Simulation summary

compound; functional; remark; relative energy of the surface-bond-cleaving geometry versus the lowest-lying intact geometry [eV]
Co_n (n = 6) on an α-cristobalite SiO2(101) slab with 4.9 surface Si-H bonds per nm²; r²SCAN+rVV10; "this method missed its lab check; reactions weren't searched for, so a lower one may exist"; -1.09